We ran GGA-PBEsol on Fe$_2$O$_{14}$P$_4$Sr (P$\bar{1}$) (under biaxial strain of +3% in the (001) plane) (remark: not the ground state) and found that its net spin moment is 0.5 μB per atom.
When Ti18Fe5Sn4 (Pm) is calculated with GGA-PBE, the net spin moment is 0.0 μB per atom.